Compound & Symmetry & Method & Result \\
\hline
FrAsTeO6 & P312 & r2SCAN meta-GGA & hole eff. mass (ab plane) 3.2 mₑ; c-axis hole mass mh,c 2.3 mₑ \\
NaTlF4 & P3121 & r2SCAN meta-GGA & number of electrons in occupied 6s states per Tl atom 0.6; occupied Tl 6s band center relative to the valence band maximum -4.45 eV; number of electrons in occupied 6p states per Tl atom 0.5; occupied Tl 6p band center relative to the valence band maximum -2.42 eV; number of electrons in occupied 2p states per F atom 5.6; occupied F 2p band center relative to the valence band maximum -1.31 eV \\